Simulation summary

* NbGe₂ [P6₂22, no. 180], (0001) surface, slab thickness = 11.4 Å: GGA-PBE density of electronic states g(E) within roughly 0.2 eV on either side of the Fermi level 0.776 states/eV per atom
* TiIrSi2 [P21/m], (010) surface, 8.0 Å film: GGA-PBE density of electronic states g(E) within roughly 0.2 eV on either side of the Fermi level 0.648 states/eV per atom
* hexagonal close-packed Ag, (101̄0) surface, slab thickness = 14.9 Å: SCC-DFTB (tight binding) density of electronic states g(E) within roughly 0.2 eV on either side of the Fermi level 0.319 states/eV per atom
* MoTi [Pm3̄m, no. 221], (110) surface, slab thickness = 6.6 Å: GGA-PBEsol density of electronic states g(E) within roughly 0.2 eV on either side of the Fermi level 1.305 states/eV per atom
* NiFe, film with its surfaces parallel to the (110) planes, t ≈ 10 Å, outermost Fe atoms replaced with Mn: WC density of electronic states g(E) within roughly 0.2 eV on either side of the Fermi level 0.753 states/eV per atom, largest local magnetic moment (spin contribution) 3.848 μ_B
* MoGeSi [I4mm], (110) surface, 4.6 Å film: GGA-PBE density of electronic states g(E) within roughly 0.2 eV on either side of the Fermi level 0.701 states/eV per atom
* ScIr₃, film with its surfaces parallel to the (111) planes, around 9 Å in thickness: GGA-PBEsol density of electronic states g(E) within roughly 0.2 eV on either side of the Fermi level 1.011 states/eV per atom
* ThCr2Si2-type BaNi₂As₂: GGA-PBE density of electronic states g(E) within roughly 0.2 eV on either side of the Fermi level 0.777 states/eV per atom
* fluorite-type NiSi₂: GGA-PBE density of electronic states g(E) within roughly 0.2 eV on either side of the Fermi level 0.292 states/eV per atom, ⟨vF⟩ 6.717 10⁵ m/s
* HfWN₂ [P3̄m1, no. 164], (101̄0) surface, slab thickness = 5.0 Å: GGA-PBEsol density of electronic states g(E) within roughly 0.2 eV on either side of the Fermi level 0.484 states/eV per atom
* MoPI [P6₃mc, no. 186]: rev-vdW-DF2 density of electronic states g(E) within roughly 0.2 eV on either side of the Fermi level 0.293 states/eV per atom
* YCI [C2/m, no. 12], two-dimensional structure, 2 ML: DFT-LDA density of electronic states g(E) within roughly 0.2 eV on either side of the Fermi level 0.268 states/eV per atom
* ThCu₂, film with its surfaces parallel to the (101̄1) planes, around 10 Å in thickness: r2SCAN+SOC density of electronic states g(E) within roughly 0.2 eV on either side of the Fermi level 0.758 states/eV per atom
* HfZrSi2 [Pmn21], (100) surface, 7.5 Å film: r²SCAN density of electronic states g(E) within roughly 0.2 eV on either side of the Fermi level 0.394 states/eV per atom
* B2 HfCo [Pm3̄m, no. 221], (110) surface, slab thickness = 13.2 Å: r²SCAN (remark: not the ground state; doubtful) density of electronic states g(E) within roughly 0.2 eV on either side of the Fermi level 0.502 states/eV per atom, spin polarization near the Fermi level 20.61 %, largest local magnetic moment (spin contribution) 1.322 μ_B
* Hf₂TiN₃ [Immm, no. 71], (001) surface, slab thickness = 9.4 Å: GGA-PBEsol density of electronic states g(E) within roughly 0.2 eV on either side of the Fermi level 0.539 states/eV per atom
* TiMoN2 [P-3m1], (10-10) surface, 9.8 Å film: GGA-PBEsol density of electronic states g(E) within roughly 0.2 eV on either side of the Fermi level 0.442 states/eV per atom
* TiPdSi₂ [P2₁/m, no. 11], (010) surface, slab thickness = 7.0 Å: GGA-PBEsol density of electronic states g(E) within roughly 0.2 eV on either side of the Fermi level 0.597 states/eV per atom
* CoFe [P-6m2], (11-20) surface, 6.1 Å film: GGA-PBE (remark: doubtful) density of electronic states g(E) within roughly 0.2 eV on either side of the Fermi level 2.571 states/eV per atom
* CrSbS₃ [P3m1, no. 156], two-dimensional structure, 3 ML: rev-vdW-DF2 density of electronic states g(E) within roughly 0.2 eV on either side of the Fermi level 0.445 states/eV per atom, spin polarization near the Fermi level 92.53 %, largest local magnetic moment (spin contribution) 2.892 μ_B
* TiWSi₄ [Amm2, no. 38], (010) surface, slab thickness = 8.4 Å: r²SCAN density of electronic states g(E) within roughly 0.2 eV on either side of the Fermi level 0.533 states/eV per atom
* HfMoN₂ [P6̄m2, no. 187], (112̄0) surface, slab thickness = 8.8 Å: GGA-PBE density of electronic states g(E) within roughly 0.2 eV on either side of the Fermi level 0.446 states/eV per atom
* LiMg₂ [R32, no. 155]: DFT-LDA density of electronic states g(E) within roughly 0.2 eV on either side of the Fermi level 0.446 states/eV per atom
* In [I4̄3d, no. 220], (001) surface, slab thickness = 9.0 Å: WC (remark: doubtful) density of electronic states g(E) within roughly 0.2 eV on either side of the Fermi level 0.455 states/eV per atom